## hexagonal titanium indium boride Ti3InB4 [P-6m2], substrate: Al(111)
r2SCAN meta-GGA results
ε_misfit on Al(111) (best simple lattice match): 7.7 %
ε_misfit on Al(111) (best match with symmetry retained): 6.6 %
misfit strain for the best simple symmetry-preserving match to Al(111): 7.7 %
minimal coincident interface area (MCIA) with Al(111) at 2% tolerance: 131 Å²